First-principles data

Q: What does r²SCAN give for a dilute solid solution of bismuth in monostrontium ruthenate [Pnma] (remark: it replaces Sr)?
A: The ΔH_sol at saturation is 0.68 eV and the volume change ΔV is 0.9 Å³ per solute atom.

Task: estimate the r²SCAN result for a dilute solid solution of aluminum in Nb2CS MAX phase (remark: it replaces S).
Answer: ΔH_sol at saturation 1.32 eV and volume change ΔV 1.9 Å³ per solute atom